Compound, Space group, System, Functional, Remark, Result
BaCd5, P6/mmm, -, GGA-PBEsol, -, formation energy -0.26 eV/atom
cubic Li₂ICl, Fd3̄m, -, r2SCAN+rVV10, -, volume 21.6 Å³/atom
KLi2BN2, I4/mmm, -, r²SCAN, -, volume 11.8 Å³/atom
rhombohedral sodium hexafluoroyttrate, R3, -, HSE06, -, calculated least direct gap 8.92 eV
orthorhombic Cu₂ZnGa, Pnma, -, "a learned potential, Reuss's bound at 300 K, on a structure that the potential relaxed and DFT didn't", -, Reuss bulk modulus at 300 K by a learned potential 107 GPa
TlSe-type InGaSe₂, -, -, HSE06, -, calculated least direct gap 0.17 eV
orthorhombic Na₂Al₂Si₃O₁₀·2H₂O, Fdd2, -, r²SCAN, -, "largest coupling of a longitudinal thickness vibration 2.0 %; largest longitudinal piezoelectric strain coefficient 4.9 pC/N; largest longitudinal piezoelectric stress coefficient 0.27 C/m²; largest transverse coefficient e31,f of a clamped film 0.34 C/m²; largest longitudinal piezoelectric voltage coefficient 115.0 mV m/N; largest harvesting figure e31,f²/ε 2.8 GPa"
tetragonal TaW₂H₈, P4/mmm, -, r²SCAN, -, density 11.75 g/cm³; cohesive energy 3.76 eV/atom; states at Fermi level 0.195 per eV per atom
ScNiAs, F-43m, -, r2SCAN+rVV10, -, volume 16.1 Å³/atom
orthorhombic BiOAt, Pnma, -, r2SCAN+rVV10, -, calculated band gap 1.68 eV
Ca2Mg2GeSi, P4mm, -, r2SCAN with independent particles and G0W0's gap, on G0W0's gap, limiting solar efficiency of a film 500 nm thick 18.1 %; absorption coefficient at 1064 nm 4.46 per μm
monoclinic Cd₂(AsO₄)F, C2/c, -, r2SCAN with independent particles and HSE06's gap, -, electronic permittivity by independent particles 3.08; Abbe number 39.1; spread of the onset of absorption between polarisations 0.23 eV; absorption coefficient at 589 nm 0.00 per μm
orthorhombic silver perrhenate, Cmcm, -, r²SCAN, -, calculated least direct gap 2.66 eV
monoclinic Cs₂Ge₂IBr₅, Pm, -, r2SCAN+rVV10, -, net magnetic moment 0.00 μB/atom
KBeBO3, C2/m, -, r²SCAN, -, electronic permittivity 2.44
ZrSi2-type hafnium digermanide, -, element: Ge, "PBEsol, harmonic", -, "lowest optical phonon at Γ (negative if imaginary) by PBEsol 80 cm⁻¹; highest phonon at Γ without the LO shift by PBEsol 241 cm⁻¹; lowest phonon among the waves that double the cell (negative if imaginary) by PBEsol 52 cm⁻¹; most imaginary phonon (negative, or 0 if there is none) by PBEsol 0 cm⁻¹; top of the phonon spectrum by PBEsol 245 cm⁻¹; mean phonon frequency by PBEsol 155 cm⁻¹"